Q: What does r2SCAN meta-GGA give for BaMgCu2Al2 [P-3m1] (remark: without LO-TO splitting)?
A: The highest optical phonon frequency at Γ is 310 cm-1.

Q: What does PBEsol+DMFT give for orthorhombic CrB?
A: The largest long-lived d-shell local moment in the paramagnetic state is 0.203 μ_B, the largest instantaneous d-shell magnetic moment is 1.872 μ_B and the quasiparticle mass enhancement 1/Z is 1.257.

Q: What does DD-RSH-CAM give for BiScO₃ [No. 161] (on the lattice of BiGaO3)?
A: The calculated energy gap is 4.70 eV.

Q: What does PET-OMat-S (machine-learned potential) give for KNa2MgH5 [Immm] (remark: without LO-TO splitting)?
A: The highest optical phonon frequency at Γ is 1363 cm-1.

Task: estimate the DFT (PBEsol) result for In₂Ga₂AsP₂Sb [No. 3] (+2% biaxial strain in the (100) plane).
Answer: E_strained − E_unstrained 5.546 meV atom⁻¹ and average in-plane stress (σxx + σyy)/2 (tensile > 0) 1.717 GPa

Task: estimate the r2SCAN meta-GGA result for Ga₅N₃As₂ [No. 160] (at 7.5 GPa).
Answer: unit cell dimension a 3.424 Å, unit cell dimension c 43.09 Å, ρ_calc 6.154 g cm⁻³, mean distance to the closest neighbouring atom 2.041 Å, shortest Ga–neighbor distance in the first coordination shell 1.907 Å and d_max from Ga to its first coordination shell 2.331 Å

Q: What does DFT (PBEsol) give for MgHfIrTl [No. 216] (remark: without LO-TO splitting)?
A: The highest optical phonon frequency at Γ is 276 cm-1.

Q: What does DFT-LDA give for RuNiPt₂ [No. 225] (on the lattice of RuNiAl2)?
A: The density of states within about 0.2 eV of the Fermi energy is 1.405 states/eV per atom, the ⟨vF⟩ is 2.718 10⁵ m/s, the near-EF spin polarization is -11.03 % and the maximum atom-resolved spin moment is 0.772 μ_B.

Task: estimate the WC result for GeSiC [Imm2] (+1.5% uniaxial strain along [100]).
Answer: atomic volume 14.3 A^3/atom

Task: estimate the HSE06 hybrid DFT result for LaPd₃Au₂ [No. 191] (on the lattice of SrPd3Au2).
Answer: density of states within about 0.2 eV of the Fermi energy 0.242 states/eV per atom

Task: estimate the LAK result for ordered In₀.₄Ga₀.₆Sb [No. 44] (remark: doubtful: it includes the strain energy of another functional's geometry).
Answer: enthalpy of formation -0.28 eV/atom

Q: What does HSE06 hybrid DFT give for IrAs₂ [No. 14] (on the lattice of CoAs2)?
A: The calculated minimum direct band gap is 1.787 eV.